Simulation summary

RPBE run on Ta2NbCo8Al [C2/m, monoclinic] (remark: doubtful: it includes the strain energy of another functional's geometry) finished: ΔH_mix relative to Ta3Co8Al (C2/m) and Nb3Co8Al (C2/m) = 0.243 meV per atom